- AgZn2InTe4 (silver zinc indium telluride) (Pm, monoclinic): r2SCAN+rVV10 ρ_calc 5.83 g/cm3, E_hull (compound itself excluded from the hull) 24 meV atom⁻¹, cohesive energy (E_coh) 2.79 eV atom⁻¹
- Ti4TcMn intermetallic (Pmmn, orthorhombic): r²SCAN ρ_calc 6.01 g/cm3, E_hull (compound itself excluded from the hull) 22 meV atom⁻¹, cohesive energy (E_coh) 4.94 eV atom⁻¹, electronic density of states at the Fermi level N(E_F) 0.86 per eV per atom
- BaFeF4 (barium iron fluoride) (Cmc21, orthorhombic): r²SCAN ρ_calc 4.93 g/cm3, E_hull (compound itself excluded from the hull) 25 meV atom⁻¹, cohesive energy (E_coh) 4.99 eV atom⁻¹ [experimental value: density 4.74 g/cm³]
- Ni2CuSi4 (R-3m): r²SCAN ρ_calc 5.28 g/cm3, E_hull (compound itself excluded from the hull) 31 meV atom⁻¹, cohesive energy (E_coh) 4.83 eV atom⁻¹, electronic density of states at the Fermi level N(E_F) 0.23 per eV per atom
- cubic spinel ZnIn2O4: PBEsol ρ_calc 6.72 g/cm3, E_hull (compound itself excluded from the hull) 32 meV atom⁻¹
- Sc2Mo3Ge4 (scandium molybdenum germanide) (Pnma, orthorhombic): r²SCAN ρ_calc 7.49 g/cm3, E_hull (compound itself excluded from the hull) -90 meV atom⁻¹, cohesive energy (E_coh) 5.07 eV atom⁻¹, electronic density of states at the Fermi level N(E_F) 0.34 per eV per atom
- Zn2VN3 (Cmc21): r²SCAN ρ_calc 5.39 g/cm3, E_hull (compound itself excluded from the hull) -126 meV atom⁻¹, cohesive energy (E_coh) 4.24 eV atom⁻¹
- La2Ni intermetallic (C2/m, monoclinic): r²SCAN ρ_calc 6.60 g/cm3, E_hull (compound itself excluded from the hull) 17 meV atom⁻¹, cohesive energy (E_coh) 4.37 eV atom⁻¹, electronic density of states at the Fermi level N(E_F) 0.91 per eV per atom
- Nb48Si16C (P2, monoclinic), without spin polarization: r²SCAN ρ_calc 7.44 g/cm3, cohesive energy (E_coh) 6.47 eV atom⁻¹, electronic density of states at the Fermi level N(E_F) 0.639 per eV per atom
- Zr3N4 (zirconium nitride) (Cmcm, orthorhombic): r²SCAN ρ_calc 6.38 g/cm3, E_hull (compound itself excluded from the hull) 31 meV atom⁻¹, cohesive energy (E_coh) 6.94 eV atom⁻¹ [experimental value: Zr3N4 (cubic (c-Zr3N4), I-43d): density 7.15 g/cm³]
- RhPb2 intermetallic (I4/mcm, tetragonal): r²SCAN ρ_calc 12.93 g/cm3, E_hull (compound itself excluded from the hull) 13 meV atom⁻¹, cohesive energy (E_coh) 3.80 eV atom⁻¹, electronic density of states at the Fermi level N(E_F) 0.49 per eV per atom
- BeAl2O4 (Pnma): r²SCAN ρ_calc 3.71 g/cm3, E_hull (compound itself excluded from the hull) -17 meV atom⁻¹, cohesive energy (E_coh) 6.42 eV atom⁻¹ [experimental value: density 3.72 g/cm³ (olivine, 298 K, X-ray)]